Calculated properties

Compound, System, Method, Remark, "d(O–Hf), shortest bond of the O atom [angstrom]", Bader charge on O [e]
O_N substitution in the TaN(001)/amorphous HfO2/TaN(001) sandwich containing 4.8 extra O per nm², "0.9 Å from the outermost atomic plane of the electrode at interface 1, coordinated by 1 Hf and 5 Ta, 8.0×10¹³ cm⁻²", r²SCAN, one site in one model, 2.07, -1.33